Calculated properties

HSE06 run on AlPt₄Sc₂Si (space group Amm2, #38) (remark: doubtful: it includes the strain energy of another functional's geometry) finished: enthalpy of formation = -1.3 eV atom⁻¹
PBEsol run on VTi₂Si₆ (space group C222, #21) finished: minimum optical phonon frequency ω_min at the Γ point (imaginary modes negative) = 130.0 cm-1
r²SCAN run on AlMo₂ (space group P-3m1, #164), (10-11) surface, 6.6 Å slab finished: density of states within about 0.2 eV of the Fermi energy = 0.555 states/eV per atom
HSE06 run on Sr8AuAs5 (space group I-4), neutral Sr vacancy (site 2 of 2), 28-atom cell, from the pure elements (remark: doubtful: it includes the strain energy of another functional's geometry) finished: ΔEf = 3.8 eV
HSE06 run on NiPd₅GeSi₂ (space group Amm2, #38), (010) surface, 5.6 Å slab finished: density of states within about 0.2 eV of the Fermi energy = 0.225 states/eV per atom
SOGGA run on Sr2Cu (space group Pnma), (010) surface, 8.6 Å film finished: E_vac − EF = 2.7 eV
r2SCAN+rVV10 run on Au5CuBi (space group P4/mmm) finished: density of states within about 0.4 eV of the Fermi energy = 0.334 states/eV per atom
EAM (force field) run on Cu₅Ni₆W (space group Cmmm, #65) (remark: doubtful: it relaxed to a cell whose proportions differ from the given one's by over 8%) finished: Hill-averaged shear modulus GH = 60.42 GPa, Young's modulus (Voigt–Reuss–Hill average) = 160.4 GPa, maximum zone-centre phonon frequency ω_max of the modelled cell = 300.4 cm-1, ν_VRH = 0.327, longitudinal sound velocity vl (polycrystalline) = 4.792 km/s, transverse sound velocity vt of the polycrystalline aggregate = 2.429 km/s
r2SCAN+D3(BJ) run on MgSO₄ (space group I-4, #82), (100) surface, 13.1 Å slab finished: IP = 8.5 eV
r²SCAN run on Ag₆Au₂Mn (space group C2/m, #12) (remark: doubtful) finished: spin polarization near the Fermi level = -14.54 %
PBEsol run on InCuMg₂Se₄ (space group Cm, #8), Sn_{In}, sublattice concentration 1/6 finished: substitution energy = 0.8 eV
HISS run on YSrSe₂F (space group P4/nmm, #129), (100) surface, 4.1 Å slab finished: IP = 6.0 eV